Calculated properties

| Crystal | Symmetry | Case | Method | Lowest optical phonon frequency at Γ (imaginary shown as negative) [cm⁻¹] |
|---|---|---|---|---|
| orthorhombic NiCuAl | Cmcm | biaxial ε_∥ = -2.4%, (010) plane | PET-OMat-S (machine-learned potential) | 74.76 |
| monoclinic Cu2Ga2Se3S | C2 | at a pressure of 4 GPa | HISS | 66.70 |
| TiSi | P4/mmm | - | GGA-PBEsol | 230.3 |
| hexagonal dinickel germanide | P63/mmc | - | optPBE-vdW | 90.25 |